Simulation summary

## Ba₂BiGaO₆ (Fm-3m)
r2SCAN meta-GGA results
bulk modulus: 137 GPa

## Y4AlSe3 (Pm-3m)
r2SCAN meta-GGA results
bulk modulus: 73 GPa

## AgRh₅S₈ (F-43m)
r2SCAN meta-GGA results
bulk modulus: 117 GPa

## Er₃Ni₆Si₂ (Im-3m)
r2SCAN meta-GGA results
bulk modulus: 135 GPa

## IrSbSe (P21/c)
r2SCAN meta-GGA results
bulk modulus: 136 GPa

## Fe₃Rh₂Pt₃ (Immm)
r2SCAN meta-GGA results
bulk modulus: 220 GPa

## Sr₂AuGa₃Al₄ (P-4m2)
r2SCAN meta-GGA results
bulk modulus: 65 GPa

## CuRhS₂ (R3m)
r2SCAN meta-GGA results
bulk modulus: 120 GPa

## alpha-Gd₂Mo₃O₁₂
r2SCAN meta-GGA results
bulk modulus: 76 GPa

## cubic Sc₂O₃ (Ia-3)
r2SCAN meta-GGA results
bulk modulus: 182 GPa
experiment: bulk modulus = 154 GPa

## ordered Hg₀.₅Zn₀.₅S (Pna2₁)
r2SCAN meta-GGA results
bulk modulus: 68 GPa

## C₆H₆CuN₂O₄ (C2/c)
r²SCAN+rVV10 results
bulk modulus: 27 GPa

## Sc₃Ni₈Al (R3m)
r2SCAN meta-GGA results
bulk modulus: 162 GPa

## Sr₂MgCu₃Sb₄ (P-4m2)
r2SCAN meta-GGA results
bulk modulus: 61 GPa

## Be₄B (P4/nmm)
r2SCAN meta-GGA results
bulk modulus: 141 GPa
experiment: bulk modulus = 123 GPa (298 K, adiabatic)

## ZnGa₂SeS₃ (P1)
r2SCAN meta-GGA results
bulk modulus: 50 GPa